Calculated properties

Ga4Se3 in Pnnm
functional: r²SCAN+rVV10
shear modulus: 26 GPa
modulus of elasticity in tension: 64 GPa

In4PbTe7 in Pmn2_1
functional: r²SCAN+rVV10
shear modulus: 9 GPa
modulus of elasticity in tension: 23 GPa

Zr2TiN3 in P-3m1
functional: r²SCAN
shear modulus: 165 GPa
modulus of elasticity in tension: 411 GPa

Zr15GeO32 in P1
functional: GGA-PBEsol
shear modulus: 103 GPa
modulus of elasticity in tension: 266 GPa

InScO3 in R-3
functional: r²SCAN
shear modulus: 77 GPa
modulus of elasticity in tension: 204 GPa

BaLi2SiS4 in I-42m
functional: r²SCAN
shear modulus: 24 GPa
modulus of elasticity in tension: 61 GPa

SnLa5Se4 in I4/m
functional: r²SCAN+rVV10
shear modulus: 36 GPa
modulus of elasticity in tension: 92 GPa

Pr3GaO6 in Cmc21
functional: r²SCAN+rVV10
shear modulus: 54 GPa
modulus of elasticity in tension: 143 GPa

In2Mg4N in I4_1/amd
functional: r²SCAN
shear modulus: 49 GPa
modulus of elasticity in tension: 119 GPa

AlGd3O in P4/mbm
functional: r²SCAN
shear modulus: 38 GPa
modulus of elasticity in tension: 98 GPa

Ni2SbTe in P-6m2
functional: r²SCAN
shear modulus: 48 GPa
modulus of elasticity in tension: 126 GPa

PtGe2 in Pnnm
functional: r²SCAN
shear modulus: 59 GPa
modulus of elasticity in tension: 154 GPa

Sn2HgMgP4 in I-4
functional: r²SCAN
shear modulus: 31 GPa
modulus of elasticity in tension: 79 GPa

D03 WTa3
functional: r²SCAN
shear modulus: 75 GPa
modulus of elasticity in tension: 202 GPa

Hf3Tc2Pd in P4/mmm
functional: r²SCAN
shear modulus: 83 GPa
modulus of elasticity in tension: 217 GPa

AlLiCl4 in P-42c
functional: r²SCAN
shear modulus: 4 GPa
modulus of elasticity in tension: 12 GPa

Mg3ZnSe4 in P-43m
functional: r²SCAN+rVV10
shear modulus: 19 GPa
modulus of elasticity in tension: 52 GPa

LaNiIr in Imma
functional: r²SCAN
shear modulus: 42 GPa
modulus of elasticity in tension: 116 GPa

Cu16Mg7MnSn8Te32 in I-42m
functional: r²SCAN+rVV10
shear modulus: 19 GPa
modulus of elasticity in tension: 52 GPa

olivine-type ErNaGeO4
functional: r²SCAN
shear modulus: 52 GPa
modulus of elasticity in tension: 133 GPa

ReNbSi in Ima2
functional: r²SCAN
shear modulus: 115 GPa
modulus of elasticity in tension: 300 GPa

Ti4GaN3 in P6_3/mmc
functional: r²SCAN
shear modulus: 158 GPa
modulus of elasticity in tension: 382 GPa

Sc3As2S in Immm
functional: GGA-PBEsol
shear modulus: 65 GPa
modulus of elasticity in tension: 159 GPa

BeCu2SiTe4 in I-4
functional: r²SCAN+rVV10
shear modulus: 33 GPa
modulus of elasticity in tension: 84 GPa

WMn3O6 in R3
functional: r²SCAN+U+rVV10
shear modulus: 55 GPa
modulus of elasticity in tension: 147 GPa

In5RuLa in P4/mmm
functional: r²SCAN
shear modulus: 43 GPa
modulus of elasticity in tension: 109 GPa

La2Ni2Si2C in C2/m
functional: r²SCAN
shear modulus: 39 GPa
modulus of elasticity in tension: 102 GPa

MnP-type PtGe
functional: r²SCAN
shear modulus: 63 GPa
modulus of elasticity in tension: 167 GPa

GaY3Te2 in C2/m
functional: r²SCAN+rVV10
shear modulus: 36 GPa
modulus of elasticity in tension: 90 GPa

chalcopyrite GaLiSe2
functional: r²SCAN+rVV10
shear modulus: 19 GPa
modulus of elasticity in tension: 50 GPa

PdTa in P4/nmm
functional: GGA-PBEsol
shear modulus: 75 GPa
modulus of elasticity in tension: 202 GPa

Al2ZnSe2S2 in C2
functional: r²SCAN+rVV10
shear modulus: 30 GPa
modulus of elasticity in tension: 75 GPa